First-principles data

At the SevenNet-l3i5 (machine-learned potential) level, Ac2SeSCl2 (P-4m2) shows an energy of mixing from AcSCl and AcSeCl in the F-43m structure of 7.051 meV/atom.